Calculated properties

r2SCAN gives Fe2VAl in P4/mmm a field gradient Vzz (Fe) of -1.43 ×10²¹ V/m², a field gradient's asymmetry (Fe) of 0.00, a field gradient Vzz (V) of 1.62 ×10²¹ V/m², a field gradient's asymmetry (V) of 0.00, a quadrupole coupling size (V) of 2.04 MHz and a highest NQR line (V) of 0.437 MHz. r²SCAN+rVV10 gives LaCaTe$_{2}$ in P4/mmm a field gradient Vzz (Ca) of 0.14 ×10²¹ V/m², a field gradient's asymmetry (Ca) of 0.00, a quadrupole coupling size (Ca) of 0.134 MHz, a highest NQR line (Ca) of 0.029 MHz, a field gradient Vzz (La) of 1.31 ×10²¹ V/m² and a field gradient's asymmetry (La) of 0.00. r²SCAN+rVV10 gives PtLa$_{6}$Se$_{3}$S$_{2}$ in C2/m a field gradient Vzz (S) of 0.51 ×10²¹ V/m², a field gradient's asymmetry (S) of 0.05, a quadrupole coupling size (S) of 0.855 MHz and a highest NQR line (S) of 0.428 MHz. r2SCAN predicts that Ga$_{2}$PtRhSr in P4/nmm has a field gradient Vzz (Sr) of 0.17 ×10²¹ V/m², a field gradient's asymmetry (Sr) of 0.00, a quadrupole coupling size (Sr) of 1.27 MHz, a highest NQR line (Sr) of 0.212 MHz, a field gradient Vzz (Rh) of 8.23 ×10²¹ V/m² and a field gradient's asymmetry (Rh) of 0.00. r2SCAN gives In$_{2}$ScLa in P4/mmm a field gradient Vzz (La) of -6.88 ×10²¹ V/m², a field gradient's asymmetry (La) of 0.00, a quadrupole coupling size (La) of 34.2 MHz, a highest NQR line (La) of 7.34 MHz, a field gradient Vzz (Sc) of 0.79 ×10²¹ V/m² and a field gradient's asymmetry (Sc) of 0.00. r2SCAN predicts that SnTiCu$_{2}$ in P6$_{3}$/mmc has a field gradient Vzz (Cu) of -1.80 ×10²¹ V/m², a field gradient's asymmetry (Cu) of 0.00, a quadrupole coupling size (Cu) of 9.55 MHz, a highest NQR line (Cu) of 4.78 MHz, a field gradient Vzz (Ti) of 0.11 ×10²¹ V/m² and a field gradient's asymmetry (Ti) of 0.00. r²SCAN+rVV10 predicts that Ba2ScTaSe6 in Fm-3m has a field gradient Vzz (Ba) of 0.00 ×10²¹ V/m², a field gradient Vzz (Sc) of 0.00 ×10²¹ V/m², a field gradient Vzz (Ta) of 0.00 ×10²¹ V/m², a field gradient Vzz (Se) of 5.24 ×10²¹ V/m² and a field gradient's asymmetry (Se) of 0.00. r²SCAN+rVV10 predicts that TlRbS in P3m1 has a field gradient Vzz (Rb) of -2.17 ×10²¹ V/m², a field gradient's asymmetry (Rb) of 0.00, a quadrupole coupling size (Rb) of 7.02 MHz, a highest NQR line (Rb) of 3.51 MHz, a field gradient Vzz (Tl) of -13.4 ×10²¹ V/m² and a field gradient's asymmetry (Tl) of 0.00.